Calculated properties

Crystal	Space group	Case	Theory	Remark	Result
reaction of HCl with GeF2(OH)(OSiH3) in water to give SiH3(OH) and GeF2Cl(OH)	-	un-ionized molecules at 1 M in pure water, without explicit solvation	ωB97M-V/C-PCM//B3LYP-D4	checked against only a few measurements	Gibbs energy of reaction at 25 °C -16.1 kJ/mol
beta-trisilicon tetranitride	#176	Tc_Si defect, spin state with total moment 1 μB for defect charge +2 and 2 μB for defect charge +1	DD-r²SCAN	such values missed their lab check	vertical emission energy if radiative (electron capture at charge +2) 5.66 eV; vertical photoionization energy (hole release from charge +2) 1.29 eV
SiO2 layer on Si0.75Ge0.25(110) strained to match silicon in-plane	-	Si dangling bond (backed by three Si, a centre of the Pb family) near the interface, 0.9 Å into the Si0.75Ge0.25 from interface 1, total charge 0, reaction: Si• + H2S → Si-SH + H	HISS + transition-state theory with a kT/h prefactor	one path at one site in one model; the bonds that change differ from those named; the released atom ends up bonded, not free; the products have a lower arrangement; not checked against measurements	log10 of the zero-point-corrected reverse rate per second (at 125 °C) 5.7; log10 of the zero-point-corrected reverse rate per second (at 400 °C) 8.9
interstitial C at the coincidence interface of Si-terminated CoSi2(111) with N-terminated WC-type TaN(0001)	-	one solute atom per 0.86 nm², matched at 7:12 surface cells, rotated by 10.9°, TaN strained by -2.2% and -2.2%	r²SCAN	this method missed its lab check; an idealized interface, with no sites tried inside the TaN; it's nearly two separate defects in one place; a lower structure may exist; the clean interface may be only metastable; a lower, rearranged form isn't counted; the conductor would break within itself first; the fracture surfaces are metastable	Rice-Wang change in the work of separation per solute atom (negative if embrittling) (solute on the CoSi2 fracture surface) 1.35 eV; change in the work of separation per area (solute on the CoSi2 fracture surface) 0.25 J/m²
amorphous InGaZnO4 with 6.9 OH per nm²	-	O atom (in a molecule with no bond to the surface; bonded to C; one of 6 alike) of intact adsorbed W(CO)6, coverage 0.86 per nm²	r²SCAN ΔSCF on r²SCAN+rVV10 geometries	its lab check passed, but had no case like this; one small patch, and a learned potential made the glass; the surface is metastable, as it has a lower form	core-level O 1s binding energy (from the vacuum level of the adsorbate-free surface, calibrated to one measured line) 538.66 eV; core-level O 1s binding-energy shift (relative to the substrate's own line) 4.11 eV; initial-state part of the O 1s shift (relative to the substrate's own line) 3.07 eV; final-state (screening) part of the O 1s shift (relative to the substrate's own line) 1.04 eV
the reaction cyclo[C(CH3)(SiCl3)CHCHCHCH]* → (MeCp)* + SiCl3* on Si-terminated HfSi(210) (axes b < c < a)	-	-	RPBE//rev-vdW-DF2	not checked against measurements	reaction energy (each species adsorbed separately) -2.06 eV
amorphous SiO2 (4.1 F nm⁻²)	-	ligand transfer F* + SnCl4 → Cl* + SnFCl3, which hands Cl to a top Si atom (originally bonded to 3 O and 1 F), periodic surface cell, 1.45 nm² in area	transition-state theory on ωB97M-V//r²SCAN+rVV10 with a CCSD(T) cluster correction	r2SCAN+rVV10 missed its lab check on barriers; one patch of a glass that a learned potential made; the surface is metastable, as it has a lower form	log10 of the rate of crossing the barrier in s⁻¹ (from the gas at 1 Torr, per free site, 150 °C) -14.8; log10 of the rate of crossing the barrier in s⁻¹ (from the gas at 1 Torr, per free site, 250 °C) -11.9; log10 of the rate of crossing the barrier in s⁻¹ (from the gas at 1 Torr, per free site, 350 °C) -9.9; log10 of the rate constant of crossing the barrier in s⁻¹ (from the adsorbed state, 150 °C) -9.7; log10 of the rate constant of crossing the barrier in s⁻¹ (from the adsorbed state, 250 °C) -5.7; log10 of the rate constant of crossing the barrier in s⁻¹ (from the adsorbed state, 350 °C) -2.9
hexagonal molybdenum monophosphide	#187	free-standing (11-20) nanofilm (thickness 0.65 nm), slab of 4 atomic layers, ordered H adlayer (5.6 atoms/nm²) on the top surface	r²SCAN	this method missed its lab check on elements' work functions; magnetic here, unlike the bulk, perhaps spuriously	work function (mean of the top and bottom faces) 4.78 eV
the reaction Rh(acac)3* → Rh(acac)2* + acac* on Rh(111) precovered with 0.6 acac per nm²	-	1.57 nm² cell, acac: acetylacetonate	harmonic transition-state theory on r²SCAN+rVV10//rev-vdW-DF2	the same calculation in rev-vdW-DF2 missed its lab check on clean surfaces' barriers; an earlier saddle may be higher; the slab's lower magnetic state isn't used; may be too fast, as any rise to the separated fragments isn't counted	log10 of the forward rate constant in s⁻¹ (200 °C) -3.9; log10 of the forward rate constant in s⁻¹ (300 °C) -0.8; log10 of the forward rate constant in s⁻¹ (400 °C) 1.3
Si3Ge (P-4m2) with Be on 6.25% of the Ge sites (7.5×10²⁰ cm⁻³)	-	ordered alloy, periodic array of neutral dopants, at the undoped r2SCAN lattice	r²SCAN	not checked against measurements	mean linear lattice strain if the cell were freed -0.238 %; lattice strain along c if the cell were freed -0.133 %; lattice strain perpendicular to c if the cell were freed -0.290 %; linear lattice strain per dopant density -3.16 Å³; calculated change in the band gap from the dopants' lattice strain alone -0.024 eV
bare InP (110) substrate	-	surface In atom (bonded to 3 P, and to In of the adsorbate; level with the adsorbate-free surface's top heavy atom) beside reacted InMe3 (split into C2H6In (on In and P) and CH3 (on P)), coverage = 0.68/nm2	PBEsol ΔSCF on r²SCAN+rVV10 geometries	its lab check passed, but had no case like this; other products may be lower	core-level In 3d5/2 binding-energy shift (relative to the substrate's own line) -0.48 eV
reaction Ir(CH2CHCHCH2)(Cp)* + O* → Ir(CH2CHCHCH2)* + cyclo[CH(O)CHCHCHCH]* on Ir(111) precovered with 7.4 O per nm²	-	slab area 1.61 × 10⁻¹⁴ cm² per cell	harmonic transition-state theory on RPBE//rev-vdW-DF2	the barrier may be too high, as the path starts above the reactants' lowest state; the path may rise further; only an estimate, as no saddle converged; may be too fast, as any rise to the separated fragments isn't counted	log10 of the forward rate constant in s⁻¹ (200 °C, per site at unit coverages) -14.5; log10 of the forward rate constant in s⁻¹ (300 °C, per site at unit coverages) -9.8; log10 of the forward rate constant in s⁻¹ (400 °C, per site at unit coverages) -6.5
cubic diamond (carbon)	-	Zn_C defect, charge +1, spin 3/2, about Td symmetry, nucleus: C with 4 C at 1.53 to 1.54 Å, 2.33 Å from the atom with the most spin, mean of 12 alike	HSE	-	isotropic ¹³C hyperfine coupling a 8.02 MHz; axial ¹³C hyperfine coupling b (A∥ = a + 2b) 1.92 MHz; net spin on the atom (in its Voronoi cell) 0.040 electrons; net s spin on the atom (in its PAW sphere) 0.004 electrons; net p spin on the atom (in its PAW sphere) 0.028 electrons
gaseous Si(OMe)3(StBu)	-	name: (tert-butanethiolato)trimethoxysilane	G0W0@ωB97X-D3(BJ)//ωB97X-D3(BJ)	-	binding energy of occupied level 13 (counted from the highest, with levels of like energy grouped) 15.2 eV; binding energy of occupied level 14 (counted from the highest, with levels of like energy grouped) 15.4 eV; binding energy of occupied level 15 (counted from the highest, with levels of like energy grouped) 15.7 eV; binding energy of occupied level 16 (counted from the highest, with levels of like energy grouped) 15.9 eV; binding energy of occupied level 17 (counted from the highest, with levels of like energy grouped) 16.5 eV; binding energy of occupied level 18 (counted from the highest, with levels of like energy grouped) 17.6 eV
N(ads) on the Si-terminated (10-12) face of NbSi2	-	5 N adatoms per cell (4.9 nm⁻²), the most weakly bound one in its preferred site while the rest remain adsorbed	rev-vdW-DF2	-	vibrational frequency of N in the fixed host (lowest of three modes) 435 cm⁻¹; vibrational frequency of N in the fixed host (middle of three modes) 546 cm⁻¹; vibrational frequency of N in the fixed host (highest of three modes) 759 cm⁻¹
H-covered Si(001)-2×1	-	neutral In atom on Si's site, 2.36 nm² cell	RPBE//r²SCAN+rVV10	r2SCAN+rVV10 missed its lab check	segregation energy from the ninth atomic layer to the sixth atomic layer (negative if favourable) -0.05 eV; segregation energy from the ninth atomic layer to the top atomic layer, with that site's H gone to the gas as ½ H2 (negative if favourable) -0.78 eV
O-precovered Ru(0001) (0.25 ML, hcp hollows, 2×2 overlayer)	-	reaction Si2Cl6 → SiCl3* + SiCl3* (dissociative adsorption; SiCl3 = trichlorosilyl), slab model with a 1.01 nm² lateral cell	RPBE//r²SCAN+rVV10	not checked against measurements	reaction energy (from the separated reactants to the product) -0.34 eV
amorphous Ga2O3	-	O atom (neighbours Ga at 1.84 Å (which has 3 O), Ga at 1.88 Å (5 O), Ga at 1.98 Å (3 O); 2.39 Å from the defect) at an O vacancy with one H 3.4 Å away (charge 0; as H on metal; the missing O was bonded to 3 Ga; the metals nearest to the vacant site are Ga at 2.2 Å, Ga at 2.4 Å, Ga at 2.6 Å, Ga at 3.1 Å and Ga at 3.3 Å)	LAK on r²SCAN geometries	not checked against measurements; a learned potential made the glass; this form is never the stable one in HSE06	isotropic ¹⁷O hyperfine coupling -89.0 MHz; principal ¹⁷O hyperfine value (smallest in size) -79.0 MHz; principal ¹⁷O hyperfine value (middle in size) -79.0 MHz; principal ¹⁷O hyperfine value (largest in size) -109 MHz
tetragonal zirconium orthosilicate	#141	V_Si defect, spin state with total moment 1 μB for defect charge -3 and 0 μB for defect charge -4	DD-r²SCAN	one charge is never the lowest (negative U)	transition level above valence band (-3/-4) 3.58 eV; transition level below conduction band (-3/-4) 4.10 eV
TiSi2	Fddd	randomly placed Re atoms on Ti sites, 2.9 per 100 lattice sites, or 9% of the Ti sites	GGA-PBEsol	-	density 4.69 g/cm³; volume change from the perfect crystal with as many sites (uncertain by 0.5 points or more) -0.8 %
TiTaN2	I41/amd	F trapped at a vacancy of Ti	PBEsol on rescaled r²SCAN geometries	not checked against measurements; the real crystal is probably full of vacancies, unlike this ideal one	log10 of the vacancies per host atom needed to trap half of the F (100 °C) -27.1; log10 of the vacancies per host atom needed to trap half of the F (400 °C) -15.2; log10 of the vacancies per host atom needed to trap half of the F (800 °C) -9.7
interstitial B atom in the vicinity of the SiO2/Si3N4 interface	-	1.1 Å into the amorphous Si3N4 from interface 2, bonded to 1 N + 2 O at charge +3, bonded to 1 N + 1 O + 1 Si at charge -1	HISS	one site in one model; shallow levels aren't counted; includes a wider rearrangement of the stack; its rebonding leaves an atom further out short of a bond	stable charge with the Fermi level at the VBM of amorphous Si3N4 3 e; stable charge with the Fermi level at the CBM of amorphous Si3N4 -1 e
cubic hafnium monocarbide	#225	Cr diffusion by exchange with a vacancy, at a Hf lattice site with a paired Hf vacancy, rich limits bounded by the pure elements or by spontaneously forming vacancies, no competing compounds included	r²SCAN	this method missed its lab check; a lower path may be missing; diffusion in real samples may be far faster	activation energy of diffusion with equilibrium vacancies (Hf-rich) 12.39 eV; activation energy of diffusion with equilibrium vacancies (C-rich) 10.95 eV
amorphous phase of In-Ga-Zn-O with 3:2:1 cation stoichiometry	-	O atom (bonded to 2 In and 1 Zn; to 2 In, 1 Ga and 1 Zn without the defect; 3.43 Å from the defect) at interstitial H (charge -1; as H on metal; nearest metals Ga at 1.6 Å, In at 2.3 Å, Zn at 2.7 Å, In at 2.8 Å and In at 3.3 Å)	LAK on r²SCAN geometries	such values missed their lab check; a learned potential made the glass; usually not the lowest form at this charge	quadrupole coupling C_Q of ¹⁷O 3.37 MHz
amorphous indium zinc oxide with an atomic In:Zn ratio of 2:1	-	O atom (bonded to 3 In; to 3 In and 1 Zn without the defect; 3.40 Å from the defect) at interstitial H (charge +1; as a hydroxyl; nearest metals In at 2.6 Å, Zn at 2.6 Å, In at 2.7 Å, In at 2.7 Å and In at 3.0 Å)	r²SCAN	not checked against measurements; a learned potential made the glass; includes a lasting rearrangement of the glass; without the cell's charged background, about 0.2 eV higher per unit of positive charge; with the core hole its sign may differ	initial-state O 1s binding-energy shift (relative to its element's mean in the defect-free film) -0.15 eV; initial-state O 1s binding-energy shift (relative to the same atom without the defect) -0.32 eV
hydroxylated α-Al2O3(0001) termination with 15.3 μ-OH/nm²	-	surface O atom (bonded to H and 2 Al, and to Ga of the adsorbate; 0.1 Å above the adsorbate-free surface's top heavy atom) beside the adsorbed product of the step O-H* + O-GaMe2* → (O)2GaMe* + CH4 (earlier: GaMe3 binds at O-H and loses Me as CH4), coverage = 0.73/nm2	r²SCAN+rVV10	the product may have lower forms	bond length O-H 0.96 Å; shortest bond length O-Al 1.89 Å; longest bond length O-Al 2.08 Å; bond length O-Ga (to the adsorbate) 1.99 Å
the reaction Ti(CH3)Cl3* → TiCl3* + CH3* on Al-terminated Al3Ti(110) precovered with 17.1 H per nm²	-	1.4 nm² cell	optB88-vdW//rev-vdW-DF2	the same calculation in rev-vdW-DF2 missed its lab check on clean surfaces' barriers; the saddle has no imaginary mode on a rigid slab; the layer rearranges into a higher form than its reference, and a lower one may exist; the search may have missed a lower arrangement of the layer	activation barrier from the adsorbed reactant 0.20 eV
ligand-exchange pathway from HfH2F2 + SiH4 to HfH3F + SiH3F in the gas phase	-	-	ωB97X-D3(BJ)	-	reaction entropy at 298 K and 1 bar 7.6 J/(mol K); zero-point contribution to the reaction enthalpy -0.9 kJ/mol
ferroelectric lithium metatantalate	-	Gd_Ta defect	HSE	-	lowest stable charge -2 e
bare m-HfO2(001) surface	-	surface Hf atom (bonded to 6 O, and to F of the adsorbate; 1.1 Å below the adsorbate-free surface's top heavy atom) beside intact adsorbed SiF4, coverage = 0.95/nm2	PBEsol ΔSCF on r²SCAN+rVV10 geometries	its lab check passed, but had no case like this; the surface is metastable, as it has a lower form; its calibration, in a metal, may not carry over; at best metastable, as a reacted form is lower; a bond of the surface opens; less sure for a transition metal in a compound	core-level Hf 4f7/2 binding energy (from the vacuum level of the adsorbate-free surface, calibrated to one measured line) 22.05 eV
WCl5* dissociation into WCl4* and Cl* on the Si-terminated (112) surface of tetragonal WSi2 with 5.6 preadsorbed I atoms per nm²	-	slab area 1.24 × 10⁻¹⁴ cm² per cell	harmonic transition-state theory on optB88-vdW//rev-vdW-DF2	the same calculation in rev-vdW-DF2 missed its lab check on clean surfaces' barriers; the layer has a lower arrangement that the search missed; the surface itself rearranges; the layer rearranges into a higher form than its reference, and a lower one may exist; may include a further rebuilding of the surface; any barrier to entering the layer is left out; may be too fast, as any rise to the separated fragments isn't counted	log10 of the reaction probability per collision from the gas (300 °C, if the layer doesn't block it) -2.1
reaction SiH(SiH3)2-SiH3 + HF (Si-Si cleavage, aqueous, Si cluster model)	-	plus 4 explicit H2O, etchant conc. 1 M, proceeding associatively	r²SCAN-D4/SMD//B3LYP-D4	this method missed its lab check	Gibbs energy barrier at 25 °C (largest rise from the reactants or any minimum reached first) 120.1 kJ/mol; log10 of the Eyring rate per bond in s⁻¹ (25 °C, 1 mol/L of etchant) -8.3